Computed values

Formula & System & Method & Remark & Transition-state Mo–O bond length for the bond being broken [Å] & net atomic Bader charges summed over the adsorbate in the transition state [e] & ZPE correction to E_a,fwd [eV] \\
\hline
the reaction MoOCl4* → MoCl4* + O* on Mo(321) precovered with 7.2 CO per nm² & 1.11 nm² cell & rev-vdW-DF2 & the saddle has no imaginary mode on a rigid slab; the layer rearranges into a higher form than its reference, and a lower one may exist; further bonds break past the saddle & 2.68 & -2.00 & -0.01 \\